Simulation summary

compound, functional, remark, bond dissociation energy at 0 K [eV]
dissociation of gaseous Mo(NH2)4 into Mo(NH2)3 and NH2, B2GP-PLYP-D3(BJ)//ωB97X-D3(BJ), not checked against measurements, 3.04